DFT results

* SiF₂* dissociation to SiF* + F* at the (211) surface of iridium: harmonic transition-state theory on optB88-vdW//rev-vdW-DF2 (remark: the same calculation in rev-vdW-DF2 missed its lab check on barriers) log₁₀ of the forward rate constant k_f (s⁻¹) at 200 °C 2.6, log₁₀ of the forward rate constant k_f (s⁻¹) at 300 °C 4.3, log₁₀ of the forward rate constant k_f (s⁻¹) at 400 °C 5.5, log10 of the reverse rate constant in s⁻¹ at 300 °C, per site at unit coverages 6.3, log₁₀ of the surface reaction probability per collision from the gas phase at 300 °C 0.0
* the reaction SiCl2* → SiCl* + Cl* on Ru/Si-terminated CsCl-type RuSi(110): harmonic transition-state theory on rev-vdW-DF2 (remark: this method missed its lab check on barriers) log₁₀ of the forward rate constant k_f (s⁻¹) at 200 °C 6.7, log₁₀ of the forward rate constant k_f (s⁻¹) at 300 °C 7.8, log₁₀ of the forward rate constant k_f (s⁻¹) at 400 °C 8.5, log10 of the reverse rate constant in s⁻¹ at 300 °C, per site at unit coverages 11.0, log₁₀ of the surface reaction probability per collision from the gas phase at 300 °C 0.0